compound, space group, theory, result, observed
AsBePSi, Cc, r2SCAN meta-GGA, mean linear thermal expansion (1000 K) 7.0 ppm/K; mean linear thermal expansion (1300 K) 7.1 ppm/K, -
CrFeP, Pnma, r2SCAN meta-GGA, mean linear thermal expansion (1000 K) 10.5 ppm/K; mean linear thermal expansion (1300 K) 10.6 ppm/K, -
α-OSn, -, r2SCAN+rVV10, mean linear thermal expansion (100 K) 11.4 ppm/K; mean linear thermal expansion (200 K) 15.4 ppm/K; mean linear thermal expansion (300 K) 16.8 ppm/K; mean linear thermal expansion (400 K) 17.4 ppm/K; mean linear thermal expansion (500 K) 17.6 ppm/K, -
LuO3V perovskite, -, r2SCAN+U, mean linear thermal expansion (1000 K) 9.2 ppm/K; mean linear thermal expansion (1300 K) 9.3 ppm/K, -
YNiIn2, Cmcm, r2SCAN meta-GGA, mean linear thermal expansion (1000 K) 14.0 ppm/K, -
ordered Ga0.5Al0.5N, P3m1, r2SCAN meta-GGA, mean linear thermal expansion (1000 K) 5.7 ppm/K; mean linear thermal expansion (1300 K) 5.8 ppm/K, -
CeHf3O8, P1, r2SCAN meta-GGA, mean linear thermal expansion (1000 K) 9.1 ppm/K; mean linear thermal expansion (1300 K) 9.2 ppm/K, -
Sr4IrO6, R-3c, r2SCAN meta-GGA, mean linear thermal expansion (100 K) 7.1 ppm/K; mean linear thermal expansion (200 K) 11.0 ppm/K; mean linear thermal expansion (300 K) 12.5 ppm/K; mean linear thermal expansion (400 K) 13.1 ppm/K; mean linear thermal expansion (500 K) 13.4 ppm/K; mean linear thermal expansion (700 K) 13.7 ppm/K, -
Ru2TiSi, Fm-3m, r2SCAN meta-GGA, mean linear thermal expansion (100 K) 2.9 ppm/K; mean linear thermal expansion (200 K) 5.6 ppm/K; mean linear thermal expansion (300 K) 6.5 ppm/K; mean linear thermal expansion (400 K) 6.9 ppm/K; mean linear thermal expansion (500 K) 7.0 ppm/K; mean linear thermal expansion (700 K) 7.2 ppm/K, -
Co7Ge6Sc4, Im-3m, r2SCAN meta-GGA, mean linear thermal expansion (1000 K) 12.7 ppm/K; mean linear thermal expansion (1300 K) 12.9 ppm/K, -
CaMnSi2O6, C2/c, r2SCAN+U, mean linear thermal expansion (1000 K) 10.6 ppm/K, -
Cd3STe2, P3m1, r2SCAN+rVV10, mean linear thermal expansion (1000 K) 4.5 ppm/K; mean linear thermal expansion (1300 K) 4.6 ppm/K, -
beta-Al9Mn3Si, -, r2SCAN meta-GGA, mean linear thermal expansion (1000 K) 13.3 ppm/K, -
Ba3NiNb2O9, P-3m1, r2SCAN+U, mean linear thermal expansion (1000 K) 11.6 ppm/K; mean linear thermal expansion (1300 K) 11.6 ppm/K, -
Ge3OTi5, P63/mcm, r2SCAN meta-GGA, mean linear thermal expansion (1000 K) 11.6 ppm/K, -
2H-MoS2, -, r2SCAN+rVV10, mean linear thermal expansion (100 K) 3.6 ppm/K; mean linear thermal expansion (200 K) 5.8 ppm/K; mean linear thermal expansion (300 K) 6.7 ppm/K; mean linear thermal expansion (400 K) 7.1 ppm/K; mean linear thermal expansion (500 K) 7.3 ppm/K; mean linear thermal expansion (700 K) 7.5 ppm/K, "linear thermal expansion coefficient = 5.84 10⁻⁶/K (hexagonal, polycrystal, 300 to 810 K, pellet, 95% dense)"
GeO3Zn, Pnma, r2SCAN meta-GGA, mean linear thermal expansion (100 K) 3.3 ppm/K; mean linear thermal expansion (200 K) 6.4 ppm/K; mean linear thermal expansion (300 K) 8.2 ppm/K; mean linear thermal expansion (400 K) 9.1 ppm/K; mean linear thermal expansion (500 K) 9.6 ppm/K; mean linear thermal expansion (700 K) 10.1 ppm/K, -
CoRu7, P-6m2, r2SCAN meta-GGA, mean linear thermal expansion (100 K) 4.2 ppm/K; mean linear thermal expansion (200 K) 6.5 ppm/K; mean linear thermal expansion (300 K) 7.2 ppm/K; mean linear thermal expansion (400 K) 7.5 ppm/K; mean linear thermal expansion (500 K) 7.6 ppm/K; mean linear thermal expansion (700 K) 7.8 ppm/K, -
BaNb7O9, P4/mmm, r2SCAN meta-GGA, mean linear thermal expansion (100 K) 2.8 ppm/K; mean linear thermal expansion (200 K) 5.0 ppm/K; mean linear thermal expansion (300 K) 6.2 ppm/K; mean linear thermal expansion (400 K) 6.8 ppm/K; mean linear thermal expansion (500 K) 7.1 ppm/K; mean linear thermal expansion (700 K) 7.4 ppm/K, -
CrLaO6Te, P-31c, r2SCAN+U, mean linear thermal expansion (1300 K) 5.3 ppm/K, -
PdSn3Sr, I4mm, r2SCAN meta-GGA, mean linear thermal expansion (100 K) 12.0 ppm/K; mean linear thermal expansion (200 K) 14.2 ppm/K; mean linear thermal expansion (300 K) 14.7 ppm/K; mean linear thermal expansion (400 K) 14.9 ppm/K; mean linear thermal expansion (500 K) 15.1 ppm/K; mean linear thermal expansion (700 K) 15.2 ppm/K, -
Li2NbO6Ta, R3, r2SCAN meta-GGA, mean linear thermal expansion (1000 K) 14.9 ppm/K, -
CdZn3Te4, P-43m, r2SCAN+rVV10, mean linear thermal expansion (100 K) 4.8 ppm/K; mean linear thermal expansion (200 K) 7.2 ppm/K; mean linear thermal expansion (300 K) 7.8 ppm/K; mean linear thermal expansion (400 K) 8.0 ppm/K; mean linear thermal expansion (500 K) 8.1 ppm/K; mean linear thermal expansion (700 K) 8.2 ppm/K, -
tetragonal MoO2, -, r2SCAN+U, mean linear thermal expansion (200 K) 2.7 ppm/K; mean linear thermal expansion (300 K) 4.1 ppm/K; mean linear thermal expansion (400 K) 4.8 ppm/K; mean linear thermal expansion (500 K) 5.2 ppm/K; mean linear thermal expansion (700 K) 5.6 ppm/K; mean linear thermal expansion (1000 K) 5.8 ppm/K, -